Calculated properties

DFT-PBE run on ZnS (zinc sulphide) (space group P3m1), (0001) biaxial strain, ε = -1.2% finished: calculated VBM–CBM gap = 2.05 eV [expt.: unstrained ZnS (zincblende, F-43m): band gap = 3.66 eV (300 K, direct)]
DFT-PBEsol run on TiMoN (titanium molybdenum nitride) (space group I-4m2), using the WMoN cell parameters finished: electronic density of states near the Fermi level (within about 0.2 eV) = 0.570 states/eV per atom
DFT-r2SCAN run on Sc2In2AlN5 (scandium indium aluminum nitride) (space group C2/m) finished: effective mass of electrons = 0.55 m0
DFT-HSE06 run on As3In4P (space group Fmm2) finished: calculated VBM–CBM gap = 0.91 eV
DFT-PBEsol run on BaSrZr2O6 (barium strontium zirconium oxide) (space group Fm-3m), applied [110]–[001] shear of +2.25% finished: avg. NN distance r_NN = 2.244 Å, minimum first-shell distance around O = 2.076 Å, longest O–X distance (X = first-shell neighbor) = 2.077 Å
DFT (LDA) run on TaSbO5 (space group Pmma) (remark: doubtful: it includes the strain energy of another functional's geometry) finished: enthalpy of formation = -2.33 eV atom⁻¹
EAM (force field) run on Fe-Co-Pt-Ni compound Fe2CoPt2Ni3 (space group Pmm2) finished: bulk modulus B_0 = 181 GPa
DFT-PBE run on CCrHfN (space group R3m), under an applied pressure of 5 GPa finished: lattice constant a = 3.137 Å, lattice constant c = 14.64 Å, crystal density = 10.24 g cm⁻³, avg. NN distance r_NN = 2.141 Å
PET-OMat-S (machine-learned potential) run on PtTiSi2 (space group Pmn21) finished: enthalpy of formation = -0.58 eV atom⁻¹
PBE0@PBE run on RbMoIn2F6 (rubidium molybdenum indium fluoride) (space group Fm-3m) finished: calculated VBM–CBM gap = 2.32 eV
rSCAN run on CuAu-ordered Ga2AsP (space group P-4m2), +3% biaxial strain in the (001) plane finished: cell volume per atom = 22.4 Å³ per atom
DFT-PBE run on BaBF4I (space group F-43m) (remark: doubtful) finished: directionally averaged hole effective mass (harmonic mean) = 4.320 m0